Calculated properties

[r2SCAN+rVV10] Cl10OsY6 (space group No. 2): Bader partial charge averaged over Y sites = 1.83 e, Bader partial charge averaged over Os sites = -2.99 e, Bader partial charge averaged over Cl sites = -0.80 e